1. spinel Cr₂MnO₄: TPSS (remark: not the ground state; doubtful: it includes the strain energy of another functional's geometry) enthalpy of formation -1.90 eV atom⁻¹
2. cubic sodium bismuthide, Bi-site Ge (GeBi), site fraction 1/8: PET-OMat-S+D3(BJ) (machine-learned potential) substitution energy 1.50 eV
3. r-boron nitride, free-standing 2D crystal, 4L: rev-vdW-DF2 (remark: doubtful) ionization energy 6.05 eV
4. Pt₈In₂As (space group P4/mmm), In-site Sn (SnIn), site fraction 1/8: DFT (PBEsol) DOS near E_F (about ±0.4 eV) 0.433 states/eV per atom
5. Al₂In₂BP₅ (space group Cm), (010) slab, thickness t = 5.8 Å: DFT (r2SCAN) ionization energy 5.51 eV
6. hexagonal antiperovskite NaBa₃N: PET-OMat-S (machine-learned potential) enthalpy of formation -0.29 eV atom⁻¹
7. Sr₂ZrTiO₆ (space group I4/m): vdW-DF-cx (remark: doubtful: it includes the strain energy of another functional's geometry) enthalpy of formation -3.44 eV atom⁻¹
8. 2H β-gallium selenide, free-standing 2D crystal, 2L: HSE06@PBE E_vac − E_CBM 3.66 eV; vs measured: GaSe (phase not stated): electron affinity 3.35 eV
9. AlCu (space group Pmmn), (001) surface, 15.5 Å film: DFT (PBE) mean nearest-neighbor separation 2.567 Å, film thickness (nucleus to nucleus) 14.18 Å, minimum nearest-neighbour distance 2.554 Å
10. AlBN₂, free-standing 2D crystal: r2SCAN+D4 ionization energy 5.45 eV
11. CaZn₂Pd₃ (space group P6/mmm): DFT (PBE) (remark: doubtful: the cell and its end members may not have kept one structure) energy of mixing ΔE_mix (reference states: CaPd₅ and CaZn₅, both in space group P6/mmm) -313.0 meV atom⁻¹
12. nickel monoaluminide (NiAl) (space group R3̄m), neutral Ni-on-Al antisite defect (NiAl), +1.6% biaxial strain in the (0001) plane (cubic {111}), 32-atom supercell, Al-rich conditions: MACE-MPA-0 (machine-learned potential) E_form 1.17 eV
13. orthorhombic antimony selenide (space group Pnma): rev-vdW-DF2 lattice parameter along the a axis 11.90 Å, unit-cell edge length b 4.021 Å, c 11.44 Å, density 5.832 g cm⁻³, mean nearest-neighbor separation 2.702 Å, mean interlayer distance 5.949 Å; vs measured: a = 11.68 Å (300 K, on the paper's own axes), density 5.81 g/cm³ (300 K)
14. HfTiS₂Se₂ (space group P3̄m1), Hf-site Nb (NbHf), site fraction 1/4: PBE+D3(BJ) (remark: doubtful) DOS near E_F (about ±0.4 eV) 0.315 states/eV per atom
15. Sn2GeSb6Te12, sheet: DFT (PBE) ionization energy 4.93 eV
16. YMn₂O₄ (space group C2/c), Mn-site Fe (FeMn) (site 1 of 2), Fe doping level: 12.5%: DFT (PBE) (remark: not the ground state) net spin magnetic moment per cell 35 μ_B, max. atomic spin moment m_s 4.395 μ_B
17. ordered Sn₀.₅Ge₀.₅S₂ (space group P2/m), free-standing 2D crystal, thickness 1 layer: PBE0@PBE calculated VBM–CBM gap 2.46 eV
18. NaLiS2 (space group C2/m): PET-OMat-S (machine-learned potential) enthalpy of formation -0.86 eV atom⁻¹
19. TaV₂Nb₃N₆ (space group P6̄2m), (101̄0) slab, thickness t = 13.0 Å: PET-OMAD-S (machine-learned potential) specific surface energy 2.76 J m⁻²
20. NiFe (space group Pmma), (001) surface, 8.6 Å film: DFT (PBEsol) net magnetic moment μ 1.66 Bohr magnetons per atom
21. epsilon-tantalum nitride (space group P6̄2m): DFT (PBE) lattice parameter along the a axis 5.225 Å, c 2.920 Å, density 14.07 g cm⁻³, mean nearest-neighbor separation 2.091 Å, minimum nearest-neighbour distance 2.050 Å; vs measured: a = 5.191, c = 2.906 Å (ε, hexagonal), density 13800 kg/m³ (ε, hexagonal)
22. AgSiF₆ (space group P1̄), free-standing 2D crystal, thickness 1 layer: vdW-DF-cx work function Φ 8.66 eV
23. TiCoNi₂Al₂ (space group Amm2), (010) slab, thickness t = 8.1 Å: r2SCAN+rVV10 DOS near E_F (about ±0.2 eV) 0.720 states/eV per atom
24. MgHg2 (space group I4/mmm): PBE+D3(BJ) (remark: doubtful: it includes the strain energy of another functional's geometry) enthalpy of formation -0.18 eV atom⁻¹; vs measured: formation enthalpy -60.5 kJ/mol (298 K, Knudsen effusion mass spectrometry)
25. rhodium (Rh), slab model of the (0001) surface, thickness ~11 Å, Ru replacing the outermost Rh atoms: DFT (PBE) DOS near E_F (about ±0.2 eV) 1.532 states/eV per atom
26. ZrSSe (space group P3m1), neutral S-on-Se antisite defect (SSe) (site 2 of 3), 36-atom host supercell, chemical potentials taken from the elemental phases: r2SCAN+rVV10 (remark: doubtful: it includes the strain energy of another functional's geometry) E_form -0.45 eV
27. NbSe2, sheet, under +2.4% of biaxial strain in its plane: optB88-vdW work function Φ 5.82 eV
28. PbSiN₂ (space group P3m1): HSE06@PBE calculated minimum direct energy gap 1.902 eV
29. TlBS₃ (space group P2₁/c), (010) slab, thickness t = 17.6 Å: r2SCAN+rVV10 E_vac − E_CBM 2.83 eV
30. Pd2GeSi (space group Pmn21), (100) surface, 6.9 Å film: DFT (PBEsol) work function Φ 4.56 eV
31. SnPtS4 (space group C2/m), sheet, 2 layers: vdW-DF electron effective mass m* 0.59 m₀
32. tungsten disilicide (WSi₂), slab model of the (101) surface, thickness ~9 Å, As replacing the outermost Si atoms: DFT (r2SCAN) DOS near E_F (about ±0.2 eV) 0.240 states/eV per atom